First-principles data

cubic Co₃Bi₃O₁₁ in #201 was studied in r2SCAN meta-GGA, where its formation energy equals -1.2 eV/atom.
Within r2SCAN meta-GGA, hexagonal PtCa₂O₄ in #189 is found to have a formation energy of -2.2 eV/atom.